formula  symmetry  functional  polycrystalline shear wave velocity [km/s]  Debye temperature from elastic wave velocities [K]
Ba2TiFeO6  P4/mmm  GGA-PBEsol  4.063  583.4